NiSi2P3 (Cc) / r2SCAN+rVV10 (remark: doubtful: it includes the strain energy of another functional's geometry) / formation enthalpy -0.30 eV atom⁻¹